Simulation summary

[DFT-r2SCAN] In2Ga4AlSb7 (R3m) (remark: doubtful: the gap is so narrow that the bands may be crossed or inverted): computed smallest direct gap = 0.079 eV